First-principles data

orthorhombic In2Ba2AsP in Pmn21, No. 31
functional: DFT (r2SCAN)
calculated band gap: 0.00 eV